{"formula": "Hg2PbI6", "sg": "No. 1", "xc": "optB86b-vdW", "formation energy [eV per atom]": -0.35}